Computed values

Bi3O4F (P2/c, #13)
functional: r²SCAN
heat of formation: -1.5 eV atom⁻¹

LiCaZnO2F (P3m1)
functional: HSE
magnetic moment per atom: 0.0 Bohr magnetons per atom